DFT results

Crystal & Symmetry & System & Method & Remark & Result \\
\hline
gaseous Hf(SiH3)(OMe)3 & - & name: trimethoxo(silyl)hafnium & ωB97M-V//ωB97X-D3(BJ) & - & Si 3p weight in the hole orbital created by vertical ionization 58 %; Hf 5d weight in the hole orbital created by vertical ionization 14 %; H 1s weight in the hole orbital created by vertical ionization 10 %; Hf 6s weight in the hole orbital created by vertical ionization 8 %; proportion of the orbital vacated on vertical ionisation lying outside the occupied shells of the free atoms 6 %; hole-orbital RMS radius (vertical ionisation) 1.6 Å \\
bare (100) face of TiN & - & inhibitor layer of acetic acid (bound by AcOH → C2H3O2* + ½ H2), 1.78 nm² supercell & optB88-vdW//r2SCAN+rVV10 & r2SCAN+rVV10 missed its lab check on layers' densities and losses & ΔE$_{rxn}$ per added molecule, 0 → 0.6 nm⁻² -2.38 eV; ΔE$_{rxn}$ per added molecule, 0.6 → 1.1 nm⁻² -2.46 eV; ΔE$_{rxn}$ per added molecule, 1.1 → 1.7 nm⁻² -2.45 eV; ΔE$_{rxn}$ per added molecule, 1.7 → 2.2 nm⁻² -2.48 eV; ΔE$_{rxn}$ per added molecule, 2.2 → 3.4 nm⁻² -2.50 eV; ΔE$_{rxn}$ per added molecule, 3.4 → 3.9 nm⁻² -2.47 eV \\
the gas-phase ligand exchange NiCl2 + AlH3 → NiHCl + AlH2Cl & - & - & collision-limit rate theory on PBE0-D3(BJ)//ωB97X-D3(BJ) & not checked against measurements; no saddle was found, and the real rate may be far lower; the pair may be trapped as a complex & log10 k$_{∞}$ at 100 °C (upper limit, k$_{∞}$ in cm³ molecule⁻¹ s⁻¹) -9.3; log10 k$_{∞}$ at 200 °C (upper limit, k$_{∞}$ in cm³ molecule⁻¹ s⁻¹) -9.3; log10 k$_{∞}$ at 300 °C (upper limit, k$_{∞}$ in cm³ molecule⁻¹ s⁻¹) -9.3; log10 k$_{∞}$ at 400 °C (upper limit, k$_{∞}$ in cm³ molecule⁻¹ s⁻¹) -9.2 \\
transfer of the N(CH$_{3}$)$_{2}$ ligand from adsorbed Mo(N(CH$_{3}$)$_{2}$) to the Mo(110) surface, giving Mo* and N(CH$_{3}$)$_{2}$* & - & - & optB88-vdW//rev-vdW-DF2 & this method puts whole depositions too far uphill & reaction energy relative to isolated adsorbed species, without coadsorbate interactions -0.12 eV \\
rhombohedral LaAlO3 & R-3c & N on O's site next to a vacancy of La, charge +2, C1 symmetry, atom: the defect's N, with 2 O and 1 La as neighbours & DFT-r2SCAN & the structure may be metastable in r2SCAN; further local modes may be missing & on-site IFC along the stiffest principal axis (rest of the lattice fixed) 47.5 eV/Å²; intermediate principal value of the onsite force-constant tensor Φ$_{ii}$ (all other atoms clamped) 39.3 eV/Å²; minimum principal value of the onsite force-constant tensor Φ$_{ii}$ (all other atoms clamped) 7.57 eV/Å² \\
unsupported (100) slab of rutile TiO$_{2}$ (space group P42/mnm) containing 6 cation layers & - & 2×2 slab, coverage of 3 HF per 54 Å² on each face & r2SCAN+rVV10 & not checked against measurements & surface energy per unit area (mean of both faces, relative to the crystal and free HF at 0 K) -0.2 J m⁻²; ΔE per adsorbed HF with respect to the clean film (negative when adsorption is favored) -1.526 eV \\
low quartz (silica) & - & H interstitial, ground-state structure at each charge state q & DD-r2SCAN & not checked against measurements & algebraically smallest eigenvalue of P$_{ij}$, the elastic dipole tensor, in the +1 charge state with E$_{F}$ at the valence-band edge (positive if the crystal expands) -1.6 eV; middle principal elastic dipole moment at charge +1, Fermi level at VBM (sign convention: positive expands the crystal) 0.1 eV; highest principal component of the elastic dipole tensor, P$_{max}$ (charge state +1, Fermi level at the valence band maximum, positive for expansion of the host) 0.6 eV \\
2H-WS2 & P63/mmc & Li on W's site & G0W0 from r2SCAN + r2SCAN+rVV10 relaxation energies & a charge may not be stable; an unsure finite-size correction; a doubtful quasiparticle; not converged with the cell's size; not checked against measurements & (2-/3-) CTL above the VBM 1.72 eV \\
isolated slab with 6 metal-atom layers built from bulk ferroelectric Pca21 HfO$_{2}$ in the (001) orientation & - & polarization along c, 1×2 surface cell, positive and negative polar surfaces bearing 2 OH⁻ and 2 H⁺ respectively, Sm-doped (2 on Hf sites, with 1 O vacancy, per 52 Å² cell), dopants in the surface cation layer on the negative side & r2SCAN+rVV10 & this method missed its lab check; the doped film is only metastable with the dopants in the middle & segregation energy from the film's middle (negative if favorable) -0.490 eV per Sm \\
HfZrO$_{4}$ (HZO) & Pc & oxygen–hafnium divacancy, polar orthorhombic phase, Hf and Zr in alternate (001) planes, charge -3, spin 1/2, on the O site with 2 Hf and 1 Zr at a mean 2.11 Å, about C1 symmetry, nucleus: O with 2 Hf at 2.10 to 2.32 Å and 2 Zr at 2.14 to 2.25 Å, 2.25 Å from the atom with the most spin & DFT-HSE06 & - & N$_{p}$↑ − N$_{p}$↓ in the atom's PAW sphere 0.016 electrons \\
Re2Al & I4/mmm & interstitial Re & DFT-PBEsol & not checked against measurements & effective energy of formation of the defect at 300 °C, stoichiometric crystal 8.19 eV \\
Mg2Cu3Si & P63/mmc & - & r2SCAN + spin-orbit coupling & not checked against measurements & product of bulk resistivity and electron mean free path for current along a, with constant mean free path 20.7 ×10⁻¹⁶ Ω m²; ρ₀λ product along c (constant mean free path approximation) 9.32 ×10⁻¹⁶ Ω m²; directionally averaged resistivity–mean free path product, constant-λ approximation 14.7 ×10⁻¹⁶ Ω m² \\
elementary step CH$_{3}$CH* + * → CH$_{3}$* + CH* on Si-terminated TaSi$_{2}$(10-12) & - & - & r2SCAN+rVV10//rev-vdW-DF2 & the same calculation in rev-vdW-DF2 missed its lab check & transition-state energy relative to the adsorbed reactant 1.77 eV \\
beta-silicon nitride & - & Se-on-N substitution, N site with 3 Si ligands, mean bond length 1.73 Å, net spin moment 1 μB when the charge is 0 and 0 μB when it is -1 & HISS & one charge is never the lowest (negative U); such values missed their lab check & emission bandwidth at 0 K for electron capture by a center of charge 0 0.67 eV; PL band width W(0 K) for hole capture by the -1 state 0.64 eV \\
CHNH* → CH* + NH* on Al/Ir-terminated IrAl(110) & - & - & optB88-vdW//rev-vdW-DF2 & the same calculation in rev-vdW-DF2 missed its lab check & transition-state energy relative to the adsorbed reactant 1.28 eV \\
CH$_{3}$CH* → CH$_{3}$* + CH* on Co/Si-terminated CoSi(100) & - & - & optB88-vdW//rev-vdW-DF2 & not checked against measurements & reaction energy relative to isolated adsorbed species, without coadsorbate interactions 0.12 eV \\